Computed values

Formula  Space group  Theory  Remark  ΔHf [eV per atom]  measured
PtSbTe  P213, no. 198  DFT (PBEsol)  -  -0.42  -
Ta3Al2  P4/mbm, no. 127  r2SCAN+SOC  doubtful: it includes the strain energy of another functional's geometry  -0.29  -
ordered WSe1.25Te0.75  Cm, no. 8  MACE-MPA-0+D3(BJ) (machine-learned potential)  -  -0.40  -
ordered AlP0.625As0.375  Pm, no. 6  PBEsol+D3(BJ)  doubtful: it includes the strain energy of another functional's geometry  -0.45  -
ordered Cs0.5Rb0.5Mg2Hg2As3  Fmmm, no. 69  LAK  doubtful: it includes the strain energy of another functional's geometry  -0.27  -
CaYPt2  P4/mmm, no. 123  DFT (PBEsol)  -  -1.02  -
Sr3PtGa3Ge2  P-62m  MACE-MPA-0 (machine-learned potential)  -  -0.59  -
Ni2B  Fm-3m, no. 225  PET-OMat-S (machine-learned potential)  -  -0.24  Ni2B (tetragonal, I4/mcm): formation enthalpy -63.8 kJ/mol (298 K)